With DFT (r2SCAN), we obtain for Y on Si's site in zinc-blende SiGe (F-43m) (an ordered alloy, charge +1) (remark: such values missed their lab check; one k-point can split like atoms by about 0.3 eV) an initial-state Ge 2p binding-energy shift from the perfect crystal (mean over 2 atoms 2.7 Å from the defect's centre) of 0.23 eV, an initial-state Ge 2p binding-energy shift from the perfect crystal (mean over 2 atoms 2.9 Å from the defect's centre) of -0.40 eV, an initial-state Si 2p binding-energy shift from the perfect crystal (mean over 4 atoms 3.4 Å from the defect's centre) of 0.48 eV, an initial-state Ge 2p binding-energy shift from the perfect crystal (mean over 2 atoms 3.8 Å from the defect's centre) of 0.54 eV, an initial-state Si 2p binding-energy shift from the perfect crystal (mean over 2 atoms 4.0 Å from the defect's centre) of 0.07 eV and an initial-state Si 2p binding-energy shift from the perfect crystal (mean over 2 atoms 4.2 Å from the defect's centre) of 0.34 eV.
Calculations on interstitial Cu in diamond-cubic Ge (Fd-3m) (at the measured lattice, charge +1) with DFT (r2SCAN) (remark: such values missed their lab check; one k-point can split like atoms by about 0.3 eV) yield an initial-state Ge 2p binding-energy shift from the perfect crystal (mean over 4 atoms 2.5 Å from the defect's centre) of 0.34 eV, an initial-state Ge 2p binding-energy shift from the perfect crystal (mean over 2 atoms 2.8 Å from the defect's centre) of 0.32 eV, an initial-state Ge 2p binding-energy shift from the perfect crystal (mean over 4 atoms 2.9 Å from the defect's centre) of 0.31 eV and an initial-state Ge 2p binding-energy shift from the perfect crystal (mean over 5 atoms 4.7 Å from the defect's centre) of 0.19 eV.